compound, symmetry, case, theory, result
hafnium monosilicide, Cmcm, -, r2SCAN meta-GGA, bulk modulus 161 GPa
RbCu5V3O13, P-1, -, r2SCAN+U, shear modulus 36 GPa; Young's modulus 95 GPa
Ba2MgSi2O7, C2/c, -, r2SCAN+rVV10, magnetic moment 0.0 μB/atom
(1 0 0) Sc2Ti3Si4 surface, P21/c, -, r2SCAN meta-GGA, work function 4.8 eV
K3Mn2F7, I4/mmm, -, r2SCAN+U, shear modulus 25 GPa; Young's modulus 65 GPa
kesterite Ag2ZnGeS4, I-4, -, r2SCANh, magnetic moment 0.0 μB/atom
KAsO3, P212121, -, HSE06 hybrid DFT, computed least direct gap 5.46 eV
Mg2Cd3Se5, I-4m2, -, r2SCAN meta-GGA, lattice thermal conductivity in its best direction at 300 K by the Boltzmann equation in r2SCAN 6.06 W/(m K)
RaZnOSe, Cmcm, -, HSE06 hybrid DFT, lattice thermal conductivity in its best direction at 300 K by the Boltzmann equation in HSE06 2.61 W/(m K)
CsTlPb, Cm, -, r2SCAN meta-GGA, "resistivity times mean free path 37.4 10⁻¹⁶ Ω m²; resistivity times mean free path, along the best axis 13.1 10⁻¹⁶ Ω m²; resistivity times mean free path, along the worst axis 869.7 10⁻¹⁶ Ω m²; spin polarisation of the current, negative for the minority spin 0.00 %"
Cu2MgSiTe4, I-42m, -, "an optimally tuned hybrid (PBE-based, with a spin-orbit correction)", "computed excess of the least direct gap over the band gap, by the optimally tuned hybrid 0.06 eV"
ordered Mg0.25Cd0.75S, P-43m, -, "a model fitted to full electron-phonon transport (PBEsol, on bands fitted to HSE06's)", "best power factor with electrons, as a mean over directions, by a model fitted to full matrix elements 3.4 μW/(cm K²)"
ZrCu2Al5, I4/mmm, -, linear response in r2SCAN, electron-phonon coupling λ 0.28
Cd2GeSiP4, I-4, "temperature: 600, bands: hse06, carriers: holes, doping: 19", "AMSET without the carriers' screening of phonons (r2SCAN's bands fitted to HSE06's, without spin-orbit coupling)", Seebeck coefficient with 10¹⁹ holes per cm³ at 600 K by AMSET 395 μV/K; peak power factor with holes at 600 K by AMSET 29.2 μW/(cm K²); peak power factor with holes at 600 K by AMSET along the best axis 29.3 μW/(cm K²); ratio of the best axis's peak power factor with holes at 600 K by AMSET to the worst axis's at that doping 1.0; peak figure of merit with holes at 600 K for an assumed lattice 0.86
TiPtZn2, Fm-3m, -, r2SCAN meta-GGA, chroma C* 10; lightness L* 76; redness a* -2; yellowness b* 9; least plasma energy over polarisations 2.72 eV; ratio of the second-greatest to the greatest of the three principal plasma energies 0.84
Zr8N5, R-3m, -, r2SCAN meta-GGA, "spread of the superconducting gap over the Fermi surface in r2SCAN, with any correction for spin-orbit coupling 36 %; London penetration depth without defects in r2SCAN, with any correction for spin-orbit coupling 71 nm; coherence length without defects in r2SCAN, with any correction for spin-orbit coupling 57 nm; product of λ and the phonons' mean square energy in r2SCAN, with any correction for spin-orbit coupling 741 meV²; logarithmic mean energy of the phonons that couple in r2SCAN, with any correction for spin-orbit coupling 25.2 meV"
V5P2N, Pbam, element: V, "r2SCAN, harmonic", root-mean-square displacement of V along one axis at 298 K by r2SCAN 0.059 Å
brownmillerite Sr2In2O5, Ima2, -, r2SCAN meta-GGA, "electronic permittivity 3.86; lowest optical vibration at Γ 77 cm⁻¹; highest vibration at Γ, with the longitudinal shift 687 cm⁻¹"
Hf2MoPd, Fm-3m, -, r2SCAN meta-GGA, computed band gap 0.0 eV
HfBi2H, R3m, -, optB86b-vdW, magnetic moment 0.0 μB/atom
triiron aluminide, Fm-3m, compare: structure, PBEsol against the same structure relaxed again, energy in PBEsol above the lower structure in its try's report 18 meV per atom
Mn3Co4Sn, I4/mmm, -, r2SCAN meta-GGA, largest atomic moment 3.38 μB; magnetisation 1.55 T; size of the spin polarisation at Fermi level 83 %; lead of parallel spins over the best other order 42 meV per magnetic atom
YSc3O6, Ia-3, -, DD-r2SCANH with spin-orbit coupling, computed band gap 6.4 eV
lead orthostannate, P42/mbc, -, r2SCAN+rVV10, computed least direct gap 2.78 eV